Computed values

Q: What does r2SCAN+rVV10 give for the body-centered tetragonal In(001)/orthorhombic Ag2GeS3(110) interface?
A: The shortest distance across is 2.58 Å and the interface dipole is -1.06 eV.

Task: estimate the r2SCAN+rVV10 result for P63/mmc Zr(0001) on R-3 Zn2SiO4(12-3-1), fit 3.
Answer: shortest distance across 2.09 Å and interface dipole 0.620 eV

Q: What does r2SCAN+rVV10 give for P-3m1 Sm2O2S(01-11) on Fd-3m Si(100)?
A: The shortest distance across is 1.71 Å and the interface dipole is -2.10 eV.

Task: estimate the r2SCAN+rVV10 result for Fm-3m Al(110) on Pca21 CoAsS(100), fit 4.
Answer: shortest distance across 2.29 Å and interface dipole -0.695 eV

Task: estimate the r2SCAN+rVV10 result for the orthorhombic NiSi(001)/cubic CaO(100) interface.
Answer: shortest distance across 1.82 Å and interface dipole 3.83 eV

Task: estimate the r2SCAN+rVV10 result for the fcc Al(111)/trigonal BaMg2Bi2(0001) interface.
Answer: shortest distance across 2.83 Å and interface dipole 0.559 eV

Q: What does r2SCAN+rVV10 give for the cubic TiN(100)/cubic RbI(100) interface?
A: The shortest distance across is 3.23 Å and the interface dipole is 0.352 eV.

Q: What does r2SCAN+rVV10 give for the fcc Al(100)/orthorhombic GeAsSe(001) interface?
A: The shortest distance across is 2.45 Å and the interface dipole is -0.492 eV.

Q: What does r2SCAN+rVV10 give for the cubic SrTl(100)/orthorhombic Ca2Ge(001) interface?
A: The shortest distance across is 2.77 Å and the interface dipole is 1.29 eV.

Task: estimate the r2SCAN+rVV10 result for the cubic ScAl3(100)/zircon-type HfSiO4(110) interface.
Answer: shortest distance across 1.83 Å and interface dipole 0.340 eV

Task: estimate the r2SCAN+rVV10 result for R-3m PtCoO2(0001) on P3221 SiO2(01-11).
Answer: shortest distance across 1.96 Å and interface dipole 0.495 eV

Task: estimate the r2SCAN+rVV10 result for Fm-3m LaSb(100) on I-4 BPO4(100).
Answer: shortest distance across 2.68 Å and interface dipole 0.349 eV